DFT results

Q: What does PET-OMat-S (machine-learned potential) give for V_P (q = 0) (site 3 of 6) in In4Ga3P6As (space group #8) (42-atom cell, from the pure elements) (remark: doubtful)?
A: The formation energy E_f is 2.9 eV.

Q: What does optB86b-vdW give for V_O (q = 0) (site 1 of 3) in Ti2N2O (space group #1) (30-atom cell, from the pure elements) (remark: doubtful: it includes the strain energy of another functional's geometry)?
A: The formation energy E_f is 4.6 eV.